Formula, Space group, System, Method, Remark, Highest spin magnetic moment among all atomic sites [Bohr magnetons]
La₂FeAlO₆, No. 123, under 6 GPa, rSCAN, doubtful, 3.855